{"compound": "α-cristobalite SiO₂(101) slab with 4.9 single Si–OH groups per square nanometer of surface", "system": "reaction In-O-H* + SiCl4 → In-O-SiCl3* + HCl (next cycle's ligand exchange; following O-H* + InMe3 → O-InMe2* + CH4 and then O-InMe2* + H2O → O-InMe(OH)* + CH4 and then O-InMe(OH)* + H2O → O-In(OH)2* + CH4; the grafted In is bonded to one O and one OH of the surface), computational cell spanning 1.63 nm^2", "method": "RPBE//r²SCAN+rVV10", "remark": "not checked against measurements; the starting surface has a lower form", "adsorption energy prior to reaction (negative values indicate binding) [eV]": 0.32, "ΔE from infinitely separated reactants to infinitely separated products for the best of the sites tested [eV]": -0.25}
{"compound": "diamond-cubic Ge", "system": "point defect Rh_Ge, most favourable atomic arrangement for each defect charge", "method": "DD-r²SCAN", "remark": "the spin is unsure", "(0/-1) acceptor level above the valence band [eV]": 0.48, "pressure coefficient of the (0/-1) transition level relative to the valence band maximum [meV/GPa]": -3, "pressure derivative of the (0/-1) level depth below the conduction-band minimum [meV/GPa]": 52}
{"compound": "Al(N(CH3)2)3 adsorbed on Al/Ni-terminated NiAl(110) precovered with 6.1 Cl per nm²", "system": "periodic surface cell of 1.64 square nanometres", "method": "rev-vdW-DF2", "remark": "this method missed its lab check on clean surfaces; the search may have missed a lower arrangement of the layer", "adsorption energy E_ads (negative = bound) [eV]": -2.40, "E_ads − E_ads(clean surface), positive if weaker [eV]": 0.17}
{"compound": "W_3 on clean hexagonal La₂O₃(0001)", "system": "prior to any reaction with the substrate", "method": "rev-vdW-DF2", "remark": "the same calculation in r2SCAN+rVV10 missed its lab check", "total energy difference, heaped or upright configuration minus flat-lying configuration [eV]": 1.74}